Calculated properties

## solid Ni(C12H28NP2SeTe)2 (C12H28NP2SeTe has SMILES CC(C)P(=[Se])(N=P([Te-])(C(C)C)C(C)C)C(C)C), molecular crystal, space group P-1, Z = 1 in the primitive cell
rev-vdW-DF2 results
remark: this method missed its lab check on differences between like compounds; probably too high, as the crystal has no thermal expansion or disorder; a very soft mode may overstate the entropy and pressure
sublimation entropy ΔS_sub at 298 K and 1 bar: 300 J/(mol K)

## Al–I bond cleavage in adsorbed Al(CH3CH(CH2)CH3)I to give adsorbed Al(CH3CH(CH2)CH3) and I on Al/Sc-terminated Al3Sc(111)
RPBE//rev-vdW-DF2 results
remark: this method puts whole depositions too far uphill
reaction energy at infinite separation of the adsorbed species: -0.10 eV

## a shorted capacitor of wurtzite Al0.75Sc0.25N (0001) between Co(0001) electrodes, 8 cation planes thick, ordered alloy with zigzag chains of the rarer cation, hcp Co strained to fit the film, abrupt single-domain model
r2SCAN+rVV10 results
remark: not checked against measurements; an electrode reconstructed
polarisation along the film normal at mid-thickness as a proportion of its bulk value: 101 %

## wurtzite AlN with Mg on 8.33% of the cation sites and Hf on 8.33% of the cation sites, stress-free, one quasi-random Al40Mg4Hf4N48 cell, uniform polarization reversal through the layered hexagonal structure
r²SCAN results
remark: the same calculation in r2SCAN+rVV10 missed its lab check; real films switch at far lower fields
forward intrinsic coercive field (maximum-slope estimate from the switching path): 22.5 MV/cm
E_c,int from the path's maximum slope, backward direction: 21.3 MV/cm

## InP (F-43m), cleavage on the (110) plane, cut between atomic planes 2.09 Å apart, with In and P outermost on both sides
r²SCAN results
remark: on a k-mesh that may miss the band edges
theoretical band gap at a rigid opening of 0.15 Å: 0.96 eV
theoretical band gap at a rigid opening of 0.3 Å: 0.90 eV
theoretical band gap at a rigid opening of 0.45 Å: 0.85 eV
theoretical band gap at a rigid opening of 0.6 Å: 0.80 eV
theoretical band gap at a rigid opening of 0.64 Å: 0.79 eV
theoretical band gap at a rigid opening of 0.8 Å: 0.75 eV

## vacuum-separated HfO2 (010) slab containing 6 cation planes and constructed from the non-centrosymmetric orthorhombic structure (space group Pca2_1), polar axis: c, substitution: 3 O → 2 N, substitutions per face per cell: 1, cell area: 26 Å²
PBEsol on r2SCAN+rVV10 geometries results
remark: not checked against measurements
E_surf (mean of both faces, relative to the crystal and free NH3 and H2O at 0 K): 4.72 J m-2
energy with respect to the bulk monoclinic (P21/c) phase and isolated NH3 and H2O molecules at 0 K: 1353.1 meV per cation
parent-crystal ΔE vs. bulk monoclinic (P21/c): 60.0 meV per cation
substitution energy relative to the bare film per 3 O replaced with 2 N, with NH3 as reactant and H2O as product (negative if favourable): 4.612 eV
magnitude of the vacuum potential step across the slab: 0.00 eV

## adsorbed Cu5 cluster on fully passivated Si(100)-(2×1) with one Si–NH2 and one Si–H bond per dimer and every NH2 on the same side of the dimer row, most stable cluster geometry obtained, surface reaction not included
rev-vdW-DF2 results
remark: the same calculation in r2SCAN+rVV10 missed its lab check; may include a change of the surface itself; an atom lies within the surface; rests on an intact structure that is metastable against reacting with the surface
per-atom energy with the bulk metal as zero: 1.03 eV
mean adsorption energy per atom relative to free atoms (positive = exothermic): 2.57 eV
E_3 + E_2 − E_N (adsorbed clusters, N the total number of atoms): 0.70 eV

## a-Ga-Zn-O (cation ratio Ga:Zn = 1:2), Ga atom (with a share of the trapped electrons; neighbours O at 1.82, 1.89 and 1.89 Å; nearest metal Ga at 2.52 Å; 1.57 Å from the defect) at an O vacancy (charge 0; the missing O was bonded to 2 Ga and 1 Zn; nearest metals Ga at 1.5 Å, Ga at 1.6 Å, Zn at 2.0 Å, Zn at 2.7 Å and Zn at 3.6 Å)
r²SCAN results
remark: a learned potential made the glass
defect-induced increase in the s-electron population of the atom's sphere: 0.06

## NiSi(111) slab with one Sn atom substituted at the Si site 0.3 Å below its Ni/Si-terminated surface, crystal axes b, a, c in order of increasing length
RPBE on rescaled rev-vdW-DF2 geometries results
remark: the same calculation in rev-vdW-DF2 missed its lab check on pure metals
substitution energy E_sub (Sn from solid α-Sn, Si to solid Si): -0.17 eV
energy of segregation from the corresponding site 4.9 Å deep to this site (negative if favorable): -1.44 eV

## non-crystalline In–Ga–Zn oxide with [In]:[Ga]:[Zn] = 2:1:2, In atom (bonded to 6 O; 3.75 Å from the defect) at interstitial H (charge -1; as H on metal; nearest metals Zn at 1.6 Å, In at 2.0 Å, Zn at 2.8 Å, Zn at 3.5 Å and Zn at 3.6 Å)
HSE06 on r2SCAN geometries results
remark: such values missed their lab check, which had only other elements; a learned potential made the glass; usually not the lowest form at this charge
¹¹⁵In nuclear quadrupole coupling constant (C_Q): 316 MHz

## CF2 adsorbate on a hydroxylated In2O3(111) surface (bixbyite structure) with a bridging OH coverage of 3.4 per nm², non-dissociative adsorption, θ = 0.56 nm⁻²
r2SCAN+rVV10 results
remark: electrons probably enter the slab's conduction band, so it's sensitive to the cell and method; a lower structure may have been missed; a bond of the surface opens
shortest bond from adsorbate C to surface O: 1.33 angstrom
maximum change in C–F bond length upon adsorption: 0.072 angstrom

## lone Ir atom on a substrate-free h-BN monolayer with a four-atom hole left by taking out one B and its three nearest neighbours, at its adsorption site
r2SCAN+rVV10 results
Bader charge of Ir: -0.30 e
μ_Ir (Hirshfeld): 0.99 μB
total spin magnetic moment: 1 μB
shortest Ir-B distance: 2.13 angstrom

## gaseous RuF(CO)4, name: tetracarbonylfluororuthenium
binary-encounter-Bethe (BEB) theory on Hartree-Fock orbitals with an ωB97M-V threshold results
remark: not checked against measurements; Hartree-Fock's electronic state may differ from DFT's
ionization rate constant K_iz for Maxwellian electrons at T_e = 2 eV: 2.5e-16 m³/s
ionization rate constant K_iz for Maxwellian electrons at T_e = 3 eV: 1.8e-15 m³/s
ionization rate constant K_iz for Maxwellian electrons at T_e = 5 eV: 1.2e-14 m³/s
ionization rate constant K_iz for Maxwellian electrons at T_e = 10 eV: 7.6e-14 m³/s

## gaseous Mo(C4H6)(CO)2⁺, doublet, cation of: (butadiene)dicarbonylmolybdenum
PBE0-D3(BJ)//ωB97X-D3(BJ) results
remark: a ground state's spin is unsure
quartet–doublet electronic energy gap (E_Q − E_D): 0.21 eV

## Si3N4 (amorphous, 4.3 NH2 + 4.3 NH per nm²), C atom (bonded to 3 H and C; one of 3 alike) of intact adsorbed AlEt3, areal coverage of 0.86 per square nanometer
PBEsol ΔSCF on r2SCAN+rVV10 geometries results
remark: not checked against measurements; one small patch, and a learned potential made the glass; the surface is metastable, as it has a lower form
C 1s chemical shift ΔE_b against C with 3 H and one C as neighbours in a free triethylaluminium (TEAl) molecule: -2.23 eV

## Re (P63/mmc), slip by 1/3[2-1-10] on (0001)
PBEsol on r2SCAN geometries results
remark: not checked against measurements
unstable SFE with out-of-plane relaxation only: 1621 mJ/m²

## strained H:Si(001)-2×1 (ε_∥ = −3.0%), neutral Sn atom on Si's site, cell area 2.22 nm²
r2SCAN+rVV10 results
remark: this method missed its lab check
segregation energy from the ninth atomic layer to the top atomic layer (negative if favourable): -0.25 eV
segregation energy from the ninth atomic layer to the second atomic layer (negative if favourable): -0.18 eV
segregation energy from the ninth atomic layer to the third atomic layer (between the dimer rows) (negative if favourable): -0.23 eV
segregation energy from the ninth atomic layer to the third atomic layer (under a dimer row) (negative if favourable): 0.02 eV
segregation energy from the ninth atomic layer to the fourth atomic layer (between the dimer rows) (negative if favourable): -0.20 eV
segregation energy from the ninth atomic layer to the fourth atomic layer (under a dimer row) (negative if favourable): 0.15 eV

## Cl-transfer step from adsorbed SiCl2 to the W(110) surface, SiCl2* → SiCl* + Cl*
rev-vdW-DF2 results
remark: further bonds break past the saddle
d_TS(Si-Cl), breaking bond: 2.55 angstrom
magnitude of the TS imaginary frequency with the slab atoms held fixed: 118 cm-1
net Bader charge of the adsorbate at the transition state: -0.76 e
ZPVE correction to the forward barrier height: -0.01 eV

## Al4Ca (I4/mmm), 0.2 at.% excess Al
r2SCAN + transition-state theory with r2SCAN vibrations results
remark: this method missed its lab check on diffusion in compounds; a lower path may exist
in-plane (basal) diffusion activation energy Q of Ca at 300 °C (net atomic transport, not tracer): 1.84 eV
base-10 logarithm of the in-plane (basal) diffusion coefficient of Ca for net transport rather than tracer motion, in cm²/s, at 100 °C: -32.0
base-10 logarithm of the in-plane (basal) diffusion coefficient of Ca for net transport rather than tracer motion, in cm²/s, at 300 °C: -22.7
base-10 logarithm of the in-plane (basal) diffusion coefficient of Ca for net transport rather than tracer motion, in cm²/s, at 400 °C: -20.4
D_0 of Ca for net transport (not tracer), ⟂ c: 3e-07 cm²/s
basal-plane activation volume ΔV* of the net-transport diffusion coefficient of Ca (not the tracer coefficient): 0.93 atomic volumes

## elementary step cyclo[CH(SiCl2)CHCHCHCH]* → c-C5H5* + SiCl2* on the nickel-terminated δ-Ni2Si(100) surface (cell with b < a < c)
r2SCAN+rVV10//rev-vdW-DF2 results
remark: the same calculation in rev-vdW-DF2 missed its lab check
barrier height from the adsorbed reactant to the transition state: 1.43 eV

## Be(OH)2⁺ → Be(OH)⁺ + OH (gas phase)
ωB97M-V//ωB97X-D3(BJ) results
remark: not checked against measurements
E_diss at 0 K: 2.56 eV

## bare TiN(100), reaction MoF6 → MoF5* + F* at a full inhibitor layer of butylphosphonic acid (bound by BuPO3H2 → PC4H10O3* + ½ H2; 5.6 per nm²), 1.78 nm² cell
optB88-vdW//r2SCAN+rVV10 results
remark: not checked against measurements; from a constrained structure, not a true saddle; its electronic state is in doubt; the adsorbed precursor is ionized, so this holds only at about one per cell
surface reaction barrier starting from the adsorbed state: 6.63 eV

## a Si dangling bond (backed by three O) near the interface of nitrided SiO2 on Si0.75Ge0.25(110) strained to Si, 6.1 Å into the amorphous SiO2 from interface 1, total charge 0, reaction: Si• + H2 → Si-H + H
HISS + transition-state theory with a kT/h prefactor results
remark: one path at one site in one model; the same calculation in HSE06 missed its lab check
common logarithm of the forward rate coefficient in s⁻¹, with zero-point correction, at 125 °C: 8.4
common logarithm of the forward rate coefficient in s⁻¹, with zero-point correction, at 400 °C: 10.5
log10 of the ZPE-corrected reverse rate constant in s⁻¹ at 125 °C: 11.0
log10 of the ZPE-corrected reverse rate constant in s⁻¹ at 400 °C: 12.0

## cyclo[CCHCHCHCHCH]* → cyclo[CCCHCHCHCH]* + H* on CsCl-type RuSi(110) with mixed Ru/Si termination
harmonic transition-state theory on optB88-vdW//rev-vdW-DF2 results
remark: the same calculation in rev-vdW-DF2 missed its lab check on barriers
log₁₀ of the forward rate constant k_f (s⁻¹) at 200 °C: 4.4
log₁₀ of the forward rate constant k_f (s⁻¹) at 300 °C: 6.0
log₁₀ of the forward rate constant k_f (s⁻¹) at 400 °C: 7.1
log₁₀(k_−1/s⁻¹), reverse step, per site with θ = 1 for each reacting adsorbate, T = 300 °C: 9.0